DFT results

crystal  space group  functional  calculated band gap [eV]
Ag2ZnGeTe4  I-4  DFT-PBEsol  0.00